Simulation summary

| Formula | Space group | System | Functional | Shortest interatomic distance to Os at the core [Å] | Löwdin atomic charge of Os at the dislocation core [e] | Distance from the dislocation core center to the most stable site [Å] | Excess Voronoi volume of its most stable site in the clean dislocation core [%] |
|---|---|---|---|---|---|---|---|
| Mo | Im$\bar{3}$m, No. 229 | substitutional Os on the Mo site at the 1/2⟨111⟩ 71° mixed dislocation, slip vector 1/2⟨111⟩ on (110), line sense along ⟨111⟩, one defect per 8.1 Å of dislocation length | PBEsol | 2.46 | 0.19 | 1.3 | -3.4 |